Calculated properties

Compound & Space group & Case & Method & Result \\
\hline
TiPtCu2 & P4/mmm & - & r²SCAN & heat of formation -0.32 eV atom⁻¹ \\
trigonal Sn2As2STe4 & P-3m1, No. 164 & constrained to the Sn2Sb2STe4 lattice & r2SCAN+rVV10 & mean distance to the closest neighbouring atom 2.950 Å; average of the 6 shortest interatomic distances from the As site 2.979 Å \\